Calculated properties

* Ta2O5 [Cmmm]: GGA-PBE calculated band gap 2.25 eV [measured: Ta2O5 (phase not stated): band gap 4.2 eV (300 K)]
* CoNi5O6 [P-3m1]: AM05 volume 8.7 Å³ per atom